DFT results

amorphous InGaZnO4, O atom (bonded to 2 In and 1 Zn; 3.21 Å from the defect) at an O vacancy (charge 0; the missing O was bonded to 1 In, 1 Ga and 1 Zn; nearest metals In at 1.8 Å, Zn at 1.9 Å, Ga at 2.3 Å, In at 2.9 Å and In at 3.5 Å) | r2SCAN meta-GGA (remark: such values missed their lab check; a learned potential made the glass) | ¹⁷O quadrupole coupling constant (C_Q) 4.78 MHz | η_Q 0.38